DFT results

## hexagonal In2GaAlO6 in P-6m2, No. 187, at 2 gigapascals
LDA results
remark: without LO-TO splitting
highest zone-center phonon: 748 cm-1